Simulation summary

- freestanding 1T-SnSe2 monolayer with one Ni adatom: r2SCAN+rVV10 most stable charge state for E_F at midgap 0.00 e
- w-Al0.67Sc0.33N(0001) capacitor (Al(111) electrodes, shorted, V = 0), 8 cation planes thick, ordered alloy with zigzag chains of the rarer cation, fcc Al strained to fit the film, abrupt single-domain model, with 1/3 F added for each outermost cation at its top interface: LDA on r2SCAN+rVV10 geometries (remark: not checked against measurements; an electrode reconstructed; such voltages were far off in lab checks, mostly with the wrong sign) built-in bias V_bi (TE minus BE electron barrier, D = 0) 0.27 V
- amorphous indium gallium zinc oxide with an atomic ratio of In:Ga:Zn = 3:1:2, O atom (bonded to 3 In and 1 Zn at 1.96 to 2.27 Å), defect-free quenched configuration #1: LAK on r2SCAN geometries (remark: such values missed their lab check; a learned potential made the glass) C_Q (e²qQ/h) of ¹⁷O -1.06 MHz
- single Mo adatom on the Mo_0.75Au_0.25 surface alloy on Mo(110) (alloyed in the top layer only): PBEsol (remark: the same calculation in r2SCAN+rVV10 missed its lab check on metal adatoms; the adatom is metastable, as it's lower once it enters or rearranges the surface; the added element's arrangement is assumed) adsorption energy relative to the free atom (negative = bound) -5.948 eV
- CuAl2 (copper dialuminide) [I4/mcm], O interstitial defect (O_i): LAK + defect scattering theory (remark: not checked against measurements) direction-averaged residual resistivity per atomic percent in the dilute limit 8.47 μΩ cm per at.%
- B-substituted GaN in the layered hexagonal phase, kept flat, with B at 4.17% cation-site occupancy, epitaxially strained to the (0001) plane of the wurtzite phase at -2% biaxial strain, single Ga46B2N48 SQS: PBEsol (remark: not checked against measurements) energy relative to the wurtzite film 598.3 meV per formula unit
- Si-doped rocksalt AlN with Si on 6.25% of cation sites and charge-compensating cation vacancies on 2.08%, σ = 0, single SQS configuration, Al44Si3N48: r2SCAN+rVV10 (remark: this method missed its lab check) energy above the wurtzite phase 301.5 meV per formula unit
- amorphous indium gallium zinc oxide with an atomic ratio of In:Ga:Zn = 2:1:3, Zn atom (neighbours O at 1.90, 1.92, 1.99 and 2.12 Å; nearest metal Ga at 2.83 Å; 6.59 Å from the defect) at an O vacancy (charge +1; the missing O was bonded to 3 In and 1 Zn; nearest metals In at 2.3 Å, In at 2.4 Å, Zn at 2.5 Å, In at 2.8 Å and Ga at 3.0 Å): HSE06 on r2SCAN geometries (remark: not checked against measurements; a learned potential made the glass; the isotropic part lacks core polarization; this form is never the stable one in HSE06) ⁶⁷Zn isotropic hyperfine parameter A_iso -6.4 MHz, principal value of A(⁶⁷Zn) with the smallest magnitude -5.6 MHz, intermediate-magnitude ⁶⁷Zn A-tensor principal component -6.5 MHz, largest-magnitude ⁶⁷Zn A-tensor principal component -7.1 MHz
- amorphous Ga2O3, O atom (neighbours Ga at 1.84 Å (which has 4 O), Ga at 1.84 Å (4 O), Ga at 2.00 Å (5 O)), defect-free, quenched sample 4, 1 eV broadening, energy scale calibrated to ZnO's measured peak: r2SCAN with a full core hole (remark: not checked against measurements; a learned potential made the glass) O K-edge XAS peak cross-section (1st of 2 peaks) 1.04 Mb, maximum cross-section σ_max of O K-edge absorption peak 2 of 2 0.89 Mb
- interstitial N2 molecule in a-InGaZnO of composition In:Ga:Zn = 1:3:2, at a void-edge site hosting molecular N2 at q = 0, neither N coordinated to a metal, E_F = E_C, N2 gas reference: HSE06 (remark: a learned potential made the glass; not checked against measurements; without dispersion; one site in one model) formation energy of the defect in the 0 charge state 1.53 eV
- m-hafnium dioxide, C-on-O substitution (C_O), O site in a shell of 3 Hf, mean radius 2.08 Å, charge states +3 and +2 with net moments of 1 μB and 0 μB respectively: HISS (remark: it has rearranged away from the named sites; one charge is never the lowest (negative U); the spin is unsure) mass-weighted lattice relaxation ΔQ between the +3 and +2 charge states 2.38 amu^½ Å, largest single-atom relaxation between charge states +3 and +2 0.15 angstrom
- pristine Ir(111), surface Ir atom (bonded to H and 9 Ir, and to Si of the adsorbate; 0.2 Å above the adsorbate-free surface's top heavy atom) beside the adsorbed product of the step SiH2Cl* → SiH2* + Cl* (earlier: SiH2Cl2 dissociates at its bond to Cl), 0.98 nm⁻² coverage: r2SCAN on r2SCAN+rVV10 geometries (remark: one H had left the Si atom beforehand, which the equation doesn't show; the product may have lower forms) Bader atomic charge q(Ir) in the electronic ground state -0.34 e, Ir Bader charge (core-hole state, incl. hole charge) -0.47 e
- 5-atom rhenium nucleus on the graphene surface, most stable configuration found, no reaction with the surface: PBEsol (remark: the same calculation in r2SCAN+rVV10 missed its lab check) binding energy per atom relative to isolated adatoms (positive = bound) 4.83 eV, E_(N−1) + E_1 − E_N (adsorbed clusters and isolated adatom) 6.26 eV, formation energy per atom relative to the bulk metal 3.87 eV, mean adsorption energy per atom relative to free atoms (positive = exothermic) 4.92 eV, energy required to break up into separate 3- and 2-atom clusters on the surface 5.82 eV
- baddeleyite (zirconium oxide), Ag-on-Zr substitution (Ag_Zr), charge -1, atom: O with 3 Zr at 2.05 to 2.18 Å, 3.0 Å from the defect: r2SCAN ground-state q_Bader(O) -1.31 e, shift in the QTAIM atomic charge of O from its value in the defect-free crystal 0.05 e
- CH2CH adsorbed on Si-terminated CoSi2(111): rev-vdW-DF2 Bader net charge Q_ads -0.94 e, Δφ on adsorption at 1.12 nm² per adsorbate -0.40 eV, highest harmonic vibrational frequency of the adsorbate 3034 cm-1
- amorphous silicon oxycarbide with 9% C and no H (modelled as Si42C10O64), one H2O molecule: transition-state theory on r2SCAN+rVV10 (remark: not checked against measurements; the glass is a bond-switching model; for the intact gas, which may also react with the glass; uncertain by an order of magnitude or more; a real film may be far more permeable; in some cells the gas only turns or shifts at the saddle, or the top is approximate, as no saddle converged) common logarithm of the infinite-dilution permeability in mol m⁻¹ s⁻¹ Pa⁻¹ at T = 200 °C (median of 5 supercells) -16.1, common logarithm of the infinite-dilution permeability in mol m⁻¹ s⁻¹ Pa⁻¹ at T = 400 °C (median of 5 supercells) -15.8, common logarithm of the infinite-dilution permeability in mol m⁻¹ s⁻¹ Pa⁻¹ at T = 900 °C (median of 5 supercells) -15.3